Calculated properties

wurtzite AlN (space group P63mc), C on N's site next to a vacancy of N, charge +1, spin 1/2, about Cs symmetry, nucleus: Al with 3 N at 1.84 to 1.90 Å, 3.42 Å from the atom with the most spin
functional: PBEsol on HSE06 geometries
remark: the isotropic part lacks core polarization
isotropic component of the aluminum-27 hyperfine interaction: 53.9 MHz
²⁷Al dipolar hyperfine coupling b (A∥ = a_iso + 2b): 7.58 MHz

α-aluminum oxide, vacancy-chlorine pair (V_{Al}–Cl_{O}), charge +1, spin 1/2, about C1 symmetry, nucleus: Al with 6 O at 1.82 to 2.01 Å, 1.88 Å from the atom with the most spin
functional: DFT-HSE06
remark: the ground state is unsure; the isotropic part lacks core polarization
isotropic component of the aluminum-27 hyperfine interaction: -15.3 MHz
²⁷Al dipolar hyperfine coupling b (A∥ = a_iso + 2b): 1.62 MHz